Compound & Space group & System & Functional & Remark & Result \\
\hline
CHCCH on Ni/Si-terminated NiSi(111) with 13.0 preadsorbed O atoms/nm² & - & 1.16 nm² cell & rev-vdW-DF2 & the surface itself rearranges; the layer rearranges into a lower form than its reference; the layer has a lower arrangement that the search missed; may include a further rebuilding of the surface & net Bader charge of the adsorbate -2.74 e; adsorption-induced work function shift Δφ -0.45 eV; highest adsorbate normal-mode frequency (harmonic approximation) 3047 1/cm \\
elementary step CF$_3$CHCHC(CF$_3$)O* → CF$_3$CCHC(CF$_3$)O* + H* on the Al/Cu-terminated θ-CuAl$_2$(101) surface & - & - & rev-vdW-DF2 & this method missed its lab check; the surface itself rearranges & forward barrier E$_a$,fwd, referenced to the adsorbed reactant 1.32 eV \\
Se-site-doped 2H-WSe$_2$ (P63/mmc) with an atomic ratio F/(Se + F) of 2.08% (6.7×10²⁰ cm⁻³) & - & bulk layered crystal, periodic array of neutral dopants, at the undoped r2SCAN+rVV10 lattice, site symmetry m & r2SCAN+rVV10 & not checked against measurements; another form is close in energy, and other methods may prefer it & average F nearest-neighbor distance 2.371 angstrom; shortest F nearest-neighbor distance 2.169 angstrom; largest first-shell F–neighbor separation 2.774 angstrom; shift of F away from its nominal lattice site 0.49 angstrom; magnetic moment per impurity atom 1 μ_B; mean undoped-host bond length at the substitution site 2.533 angstrom \\
amorphous Al$_2$O$_3$ surface with 7.2 OH nm⁻² & - & etch step *Al + *OH + HI(g) → *Al-I + H2O(g) (HI turning OH into H2O), 1.11 nm² cell & r2SCAN+rVV10 & not checked against measurements; a better way to the gas may need less; a higher saddle may lie on the way; a lower path may exist; one patch of a glass that a learned potential made; other bonds change too; the saddle covers only a later part of the step; the surface is metastable, as it has a lower form & overall barrier including desorption (largest rise from any state to a later one) 0.66 eV \\
rock salt AlN with C on 4.17% of the anion sites and O on 4.17% of the anion sites & - & stress-free, Al48C2N44O2 cell & DFT (PBEsol) & not checked against measurements & cell parameter a 4.056 angstrom \\
Ti$_5$Si$_3$(0001), Si/Ti-terminated: cyclo[CH(SiI$_2$)CHCHCHCH]* → cyclo[CH(SiI)CHCHCHCH]* + I* & - & - & harmonic transition-state theory on RPBE//rev-vdW-DF2 & the program warned about an electronic state; the surface itself rearranges & log₁₀(k_−1/s⁻¹), reverse step, per site with θ = 1 for each reacting adsorbate, T = 300 °C -3.3 \\
AlN & - & defect pair of aluminum-site scandium and interstitial hydrogen, charge 0, spin 1/2, about Cs symmetry, nucleus: Al with 4 N at 1.87 to 1.89 Å, 3.98 Å from the atom with the most spin & PBEsol on HSE06 geometries & this charge is never the stable one; the isotropic part lacks core polarization & ²⁷Al isotropic hyperfine coupling constant 28.0 MHz; ²⁷Al anisotropic hyperfine constant b (A∥ = a + 2b) 2.64 MHz \\
a-SiO$_2$ surface at a coverage of 4.1 F nm⁻² & - & etch step (*O)2SiF2 + FNO(g) → (*O)SiF3 + *ONO (FNO breaking the Si-O back bond; once the site has reacted with 1 HF), at the Si that starts bonded to F at 1.56, F at 1.57, O at 1.60 and O at 1.60 Å, whose 1.60 Å bond breaks, 1.45 nm² cell & transition-state theory on rev-vdW-DF2//r2SCAN+rVV10 & r2SCAN+rVV10 missed its lab check on barriers; a lower path may exist; one patch of a glass that a learned potential made; one site of one small amorphous model; the surface is metastable, as it has a lower form & log10 of the elementary-step rate per free surface site in s⁻¹ from the gas at p = 1 Torr and T = 25 °C -0.6; log10 of the elementary-step rate per free surface site in s⁻¹ from the gas at p = 1 Torr and T = 250 °C -0.1; log10 of the elementary-step rate per free surface site in s⁻¹ from the gas at p = 1 Torr and T = 600 °C 0.4; log10 of the forward rate constant (s⁻¹) at 25 °C, starting from the adsorbed reactant 5.4; log10 of the forward rate constant (s⁻¹) at 250 °C, starting from the adsorbed reactant 7.8; log10 of the forward rate constant (s⁻¹) at 600 °C, starting from the adsorbed reactant 9.1 \\
silver adatom on molybdenum (100) & - & - & transition-state theory on RPBE with PBEsol's prefactor & the same calculation in r2SCAN+rVV10 missed its lab check on barriers & single-path hopping rate in the most favorable direction at 25 °C 1.4e+06 s⁻¹; single-path hopping rate in the most favorable direction at 100 °C 2.3e+07 s⁻¹; single-path hopping rate in the most favorable direction at 250 °C 5.7e+08 s⁻¹; single-path hopping rate in the most favorable direction at 400 °C 3.4e+09 s⁻¹ \\
V_O near the interfaces of SiO$_2$ on polar-terminated Al$_{0.25}$Ga$_{0.75}$N & - & 5.6 Å into the amorphous SiO2 from interface 1, the metal face, (0001), of Al0.25Ga0.75N against SiO2, at a site bonded to 2 Si & HSE06 hybrid DFT & one site in one model; this method missed its lab check & isotropic HFCC (29Si) of the atom with the largest spin population, charge state +1 -1134.8 MHz \\
RuO$_2$ (110) surface, no adsorbates & - & etch step CF4(g) → CF3 (on 1 Ru) + F (on 1 Ru), where the CF3 is held only through its F, with no bond from its C to the surface (CF4 breaking its C-F bond), 1.18 nm² cell & r2SCAN+rVV10 & r2SCAN+rVV10's magnetism here may be an artefact & Bader charge of the reacting C atom at the transition state 2.16 e; Bader charge of the reacting F atom at the transition state -0.57 e \\
GaAs & F-43m & As vacancy at the Ga core of the Frank partial of vacancy type, Burgers vector 1/3⟨111⟩, line along ⟨110⟩, fault plane (111), lowest core structure found, one defect per 16.0 Å of line & r2SCAN meta-GGA & not checked against measurements & Fermi level above the bulk VBM at which the defect in the bulk changes between charge states +1 and -1 0.57 eV; Fermi level above the bulk VBM at which the defect in the bulk changes between charge states -1 and -3 0.81 eV \\
amorphous In-Ga-Zn oxide (In:Ga:Zn = 3:1:1) & - & H atom (neighbours Ga at 1.62 Å (which has 3 O), In at 2.02 Å (4 O); nearest O at 2.67 and 2.78 Å) at an O vacancy holding two H (charge +2; as one H on metal and a hydroxyl; the missing O was bonded to 2 In and 1 Ga; nearest metals Ga at 1.7 Å, In at 2.3 Å, In at 2.9 Å, In at 3.3 Å and Zn at 3.4 Å) & LAK on r2SCAN geometries & such values missed their lab check, which had only other elements; a learned potential made the glass; includes a lasting rearrangement of the glass & NQCC C_Q for ²H 0.071 MHz; electric-field-gradient (EFG) asymmetry η 0.30 \\
V adatom on bare RuAl(110) & - & - & r2SCAN+rVV10 & this method missed its lab check on barriers; the program warned about an electronic state; functionals disagree on its spin; the slab's magnetism may be an artefact & ΔE$_{hop}$, easy direction 0.997 eV; adatom migration barrier for hopping in the second most favorable direction 0.997 eV \\
atomic H adsorbed on Ir(211) precovered with 1.6 (EtCp) per nm² & - & 1.82 nm² cell & optB88-vdW//rev-vdW-DF2 & the same calculation in rev-vdW-DF2 missed its lab check on clean surfaces; the clean surface's cell may differ in width & shift in adsorption energy vs. the clean surface (positive if weaker) 0.00 eV \\
SiCl4 adsorbed on Si-terminated C54-TiSi2(111) precovered with 3.3 (Cp) per nm² & - & 1.82 nm² cell & optB88-vdW//rev-vdW-DF2 & the same calculation in rev-vdW-DF2 missed its lab check on clean surfaces; the clean surface's cell may differ in width & shift in adsorption energy vs. the clean surface (positive if weaker) -0.05 eV \\